DFT results

At the PBEsol level, monoclinic AlIn₃Sb₄ in #10 (+1.2% [100]/[010] shear strain) shows a N(E) within ~0.2 eV of E_F of 0.601 states/eV per atom, an E_strained − E_unstrained of 0.274 meV/atom and a shearing stress (τ) of 0.268 GPa.

At the LDA level, orthorhombic GeSiTi in #38 (under biaxial strain of +1.5% in the (010) plane) shows a N(E) within ~0.2 eV of E_F of 0.289 states/eV per atom.

At the vdW-DF level, IrPt3Cu2Al3 in Pmm2 shows a N(E) within ~0.2 eV of E_F of 0.431 states/eV per atom.

According to r2SCAN, trigonal BGa₃N₂P₂ in #156 (external pressure of 9 GPa) has a N(E) within ~0.2 eV of E_F of 0.080 states/eV per atom.

At the LDA level, cubic Co₄CuTa in #216 (ε_biax = +4.5% in the (001) plane, all other strains zero) shows a N(E) within ~0.2 eV of E_F of 1.472 states/eV per atom, a spin polarization ratio near the Fermi energy of -57.29 % and a highest spin magnetic moment among all atomic sites of 0.994 μ_B.

According to HSE06, tetragonal CoFePd₆ in #123 (under biaxial strain of -1.5% in the (001) plane) has a N(E) within ~0.2 eV of E_F of 0.452 states/eV per atom, a spin polarization ratio near the Fermi energy of -54.80 % and a highest spin magnetic moment among all atomic sites of 3.799 μ_B.

At the r2SCAN level, trigonal CN₃Ta₃Ti in #156 shows a N(E) within ~0.2 eV of E_F of 0.402 states/eV per atom.

At the PBEsol+SOC level, tetragonal Pt₅W in #123 shows a N(E) within ~0.2 eV of E_F of 1.106 states/eV per atom.

At the r2SCAN level, tetragonal Co₂NiW in #123 (uniaxial [001] strain of -1.2%) (remark: doubtful: the average over energy may be far from the value at the Fermi level itself, and can even change the other way) shows a N(E) within ~0.2 eV of E_F of 0.486 states/eV per atom.

At the AM05 level, tetragonal BPt₃Sr in #99 shows a N(E) within ~0.2 eV of E_F of 0.355 states/eV per atom.

According to r2SCAN+SOC, tetragonal CaSr₄Zn in #123 (ε_biax = -3.6% in the (001) plane, all other strains zero) has a N(E) within ~0.2 eV of E_F of 1.107 states/eV per atom, an E_strained − E_unstrained of 13.89 meV/atom and a mean biaxial stress (tension positive) of -1.525 GPa.

At the LDA level, rhombohedral IrMgO₆Zn₂ in #146 (external pressure of 5 GPa) shows a N(E) within ~0.2 eV of E_F of 0.600 states/eV per atom.